DFT results

optB88-vdW//rev-vdW-DF2 predicts that the decomposition step of surface-bound cyclic C(CC)CCC(CH)CHCH to cyclic C(C)CCC(CC)CHCH plus adsorbed H on Ru(10-15) (remark: not checked against measurements) has a reaction energy (each species adsorbed separately) of 0.22 eV.
scalar-relativistic r2SCAN predicts that an isolated pair of neutral He and Ni atoms (lowest electronic state found) has a highest occupied orbital energy (1.2 Å apart) of -3.65 eV, a highest occupied orbital energy (1.3 Å apart) of -3.63 eV, a highest occupied orbital energy (1.4 Å apart) of -3.62 eV, a highest occupied orbital energy (1.5 Å apart) of -4.55 eV, a highest occupied orbital energy (1.6 Å apart) of -4.54 eV and a highest occupied orbital energy (1.8 Å apart) of -4.46 eV.